- triclinic NaW6CCl18 (space group No. 1): r2SCAN+U+rVV10 magnetisation μ_0M 0.056 T
- monoclinic Fe2TeSe3 (space group No. 6): r²SCAN magnetisation μ_0M 0.001 T, P(E_F) -12 %
- monoclinic TlCr2V3S8 (space group No. 8): r²SCAN magnetisation μ_0M 0.18 T
- Mn2H2I7 (space group P1): r2SCAN+U+rVV10 magnetisation μ_0M 0.30 T, P(E_F) 100 %
- monoclinic RaAgAmS3 (space group No. 12): r2SCAN+rVV10 magnetisation μ_0M 0.45 T, P(E_F) 100 %
- rhombohedral TaNb6Ni6 (space group No. 166): r²SCAN magnetisation μ_0M 0.089 T, P(E_F) -12 %
- monoclinic CaCu3Mn2Ru2O12 (space group No. 12): r2SCAN+U magnetisation μ_0M 0.29 T, P(E_F) 100 %
- rhombohedral EuMn(CO3)2 (space group No. 148): r2SCAN+U magnetisation μ_0M 0.19 T
- hexagonal NaLi2Ru6O12 (space group No. 174): r²SCAN magnetisation μ_0M 0.050 T, P(E_F) -32 %
- AlCrO4 (space group Cmmm): r2SCAN+U magnetisation μ_0M 0.21 T, P(E_F) 100 %
- monoclinic Y5Pd2 (space group No. 15): r²SCAN magnetisation μ_0M 0.019 T, P(E_F) 12 %
- tetragonal LaAgCu2F8 (space group No. 82): r2SCAN+U magnetisation μ_0M 0.14 T
- monoclinic Ni3Cr(PO4)4 (space group No. 6): r2SCAN+U magnetisation μ_0M 0.27 T, P(E_F) 100 %
- tetragonal K2CoBr5 (space group No. 107): r2SCAN+U+rVV10 magnetisation μ_0M 0.092 T
- monoclinic Ba8NiAg2 (space group No. 12): r2SCAN+rVV10 magnetisation μ_0M 0.005 T, P(E_F) -21 %
- K2LiF4 (space group C2/m): r²SCAN magnetisation μ_0M 0.12 T, P(E_F) -100 %